Relaxed structures from a DFT study of Ti on C's site in C (Fd-3m)

They can include metastable forms, forms that only their symmetry keeps from distorting, and reference structures, such as a clean host or a free molecule. Many lattices were held, and may come from another functional. Learned potentials proposed many of the starting structures, and made any amorphous part.

A supercell with the defect (215 C and 1 Ti atoms, charge +1, net moment 1 μB), relaxed in HSE06:
216
Lattice="0 0 10.6793 0 -10.6793 0 10.6793 0 0" pbc="T T T"
C 4.134 -6.806 0.221
C 0.438 -10.244 0.443
C 4.004 -10.238 0.438
C 7.569 -10.238 0.441
C 2.216 -8.471 0.438
C 5.806 -8.476 0.43
C 9.335 -8.461 0.442
C 0.428 -6.685 0.443
C 7.569 -6.674 0.438
C 2.191 -4.86 0.417
C 5.801 -4.887 0.438
C 9.344 -4.895 0.444
C 4.015 -3.097 0.443
C 7.574 -3.108 0.443
C 2.225 -1.335 0.444
C 5.792 -1.326 0.442
C 9.345 -1.335 0.445
C 0.44 -3.11 0.451
C 3.104 -9.355 1.326
C 6.682 -9.352 1.329
C 10.206 -9.37 1.332
C 1.261 -7.625 1.332
C 4.918 -7.588 1.296
C 8.45 -7.566 1.332
C 6.685 -5.774 1.326
C 10.226 -5.788 1.334
C 1.332 -4.002 1.336
C 8.459 -4 1.333
C 4.954 -3.932 1.331
C 3.118 -2.217 1.334
C 6.7 -2.197 1.331
C 10.232 -2.222 1.335
C 1.331 -0.449 1.333
C 4.896 -0.44 1.332
C 8.455 -0.446 1.332
Ti 3.341 -6.005 1.644
C 2.217 -10.242 2.226
C 5.784 -10.23 2.221
C 9.331 -10.245 2.226
C 0.39 -8.505 2.228
C 3.985 -8.466 2.212
C 7.561 -8.453 2.221
C 5.796 -6.655 2.212
C 9.335 -6.677 2.226
C 0.43 -4.896 2.228
C 7.572 -4.886 2.225
C 2.226 -3.099 2.227
C 5.836 -3.059 2.23
C 9.345 -3.111 2.226
C 0.442 -1.335 2.226
C 4.007 -1.325 2.226
C 7.575 -1.321 2.226
C 1.947 -6.884 2.392
C 4.221 -4.61 2.401
C 1.315 -9.366 3.12
C 4.889 -9.34 3.112
C 8.446 -9.346 3.115
C 3.066 -7.609 3.148
C 6.67 -7.559 3.112
C 10.208 -7.577 3.122
C 1.275 -5.798 3.147
C 8.453 -5.782 3.116
C 4.941 -5.735 3.149
C 6.697 -3.984 3.12
C 10.229 -4.004 3.118
C 3.127 -3.945 3.147
C 1.334 -2.22 3.118
C 4.907 -2.198 3.122
C 8.459 -2.218 3.116
C 3.112 -0.443 3.116
C 6.676 -0.436 3.115
C 10.228 -0.45 3.117
C 0.434 -10.246 4.012
C 4 -10.232 4.006
C 7.561 -10.23 4.006
C 2.199 -8.49 4.041
C 9.329 -8.46 4.011
C 5.778 -8.448 3.999
C 0.397 -6.685 4.047
C 3.988 -6.657 4.015
C 7.563 -6.67 4.006
C 2.226 -4.896 4.011
C 5.822 -4.867 4.043
C 9.339 -4.893 4.011
C 0.444 -3.114 4.005
C 4.016 -3.066 4.047
C 7.576 -3.103 4.012
C 2.223 -1.33 4.01
C 5.791 -1.319 4.011
C 9.345 -1.335 4.008
C 3.107 -9.358 4.908
C 6.671 -9.34 4.892
C 10.226 -9.348 4.898
C 1.316 -7.572 4.913
C 4.891 -7.56 4.889
C 8.447 -7.565 4.897
C 3.108 -5.778 4.902
C 6.688 -5.778 4.908
C 10.214 -5.785 4.913
C 1.333 -4.003 4.896
C 4.902 -3.986 4.914
C 8.458 -4 4.9
C 3.114 -2.204 4.913
C 6.679 -2.216 4.897
C 10.235 -2.225 4.897
C 1.33 -0.449 4.9
C 4.895 -0.437 4.897
C 8.453 -0.443 4.895
C 2.219 -10.243 5.794
C 5.784 -10.229 5.783
C 9.341 -10.236 5.788
C 0.434 -8.462 5.796
C 4 -8.454 5.783
C 7.56 -8.454 5.783
C 2.217 -6.676 5.791
C 5.784 -6.669 5.783
C 9.334 -6.676 5.794
C 0.442 -4.895 5.79
C 4.006 -4.887 5.791
C 7.574 -4.889 5.794
C 2.225 -3.112 5.79
C 5.792 -3.103 5.796
C 9.348 -3.113 5.789
C 0.443 -1.338 5.789
C 4.006 -1.324 5.794
C 7.567 -1.331 5.788
C 1.329 -9.35 6.678
C 4.894 -9.344 6.669
C 8.452 -9.345 6.673
C 3.112 -7.566 6.673
C 6.675 -7.564 6.669
C 10.227 -7.567 6.678
C 1.332 -5.785 6.677
C 4.896 -5.782 6.673
C 8.457 -5.784 6.677
C 3.115 -4.001 6.677
C 6.68 -3.999 6.678
C 10.236 -4.004 6.678
C 1.334 -2.227 6.678
C 4.897 -2.218 6.678
C 8.457 -2.223 6.676
C 3.114 -0.448 6.677
C 6.675 -0.442 6.673
C 10.233 -0.447 6.676
C 0.442 -10.239 7.567
C 4.004 -10.242 7.555
C 7.565 -10.234 7.563
C 2.221 -8.46 7.56
C 5.786 -8.456 7.555
C 9.342 -8.457 7.565
C 0.441 -6.677 7.564
C 4.005 -6.675 7.559
C 7.572 -6.674 7.555
C 2.225 -4.895 7.565
C 5.791 -4.891 7.56
C 9.347 -4.895 7.566
C 0.447 -3.117 7.569
C 4.007 -3.111 7.564
C 7.569 -3.112 7.567
C 2.225 -1.337 7.566
C 5.787 -1.332 7.565
C 9.346 -1.336 7.566
C 3.114 -9.364 8.433
C 6.675 -9.345 8.449
C 1.331 -7.568 8.449
C 4.9 -7.57 8.436
C 8.455 -7.566 8.449
C 3.116 -5.786 8.449
C 6.694 -5.784 8.433
C 4.898 -4.001 8.449
C 4.896 -0.445 8.449
C 10.232 -9.348 8.453
C 10.232 -5.786 8.452
C 1.338 -4.008 8.457
C 8.46 -4.003 8.454
C 3.116 -2.223 8.452
C 6.678 -2.222 8.453
C 10.237 -2.227 8.455
C 1.333 -0.451 8.454
C 8.455 -0.446 8.453
C 2.223 -10.242 9.338
C 5.788 -10.238 9.337
C 9.344 -10.237 9.343
C 0.441 -8.458 9.342
C 4.002 -8.491 9.304
C 7.568 -8.458 9.337
C 2.223 -6.681 9.333
C 5.82 -6.672 9.304
C 9.342 -6.677 9.34
C 0.442 -4.902 9.343
C 4.011 -4.893 9.333
C 7.572 -4.893 9.338
C 2.232 -3.112 9.342
C 5.788 -3.111 9.342
C 9.349 -3.116 9.345
C 0.446 -1.34 9.345
C 4.007 -1.332 9.34
C 7.568 -1.335 9.343
C 1.329 -9.354 10.228
C 4.895 -9.356 10.22
C 8.453 -9.348 10.229
C 3.119 -7.607 10.175
C 6.686 -7.565 10.22
C 10.225 -7.57 10.23
C 1.335 -5.791 10.235
C 4.935 -5.789 10.176
C 8.457 -5.784 10.23
C 3.12 -4.005 10.235
C 6.684 -3.998 10.227
C 10.237 -4.007 10.236
C 1.337 -2.228 10.236
C 4.9 -2.216 10.229
C 8.46 -2.224 10.231
C 10.233 -0.451 10.231
C 3.114 -0.448 10.23
C 6.678 -0.444 10.229
